According to PBEsol + Landauer transport, Co substituting for Al at the (211) twin boundary in θ-CuAl2 (2.71 solute atoms per nm²) (remark: the same calculation in r2SCAN missed its lab check on pure metals' clean boundaries; may include another fault beside the boundary; what a magnetic solute adds depends strongly on the functional; the functionals differ on the solute's moment; may not be converged; its magnetic state is unsure) has an AR_↑ of 2.62 fΩ m² and a spin-resolved specific resistance (spin down) of 2.62 fΩ m².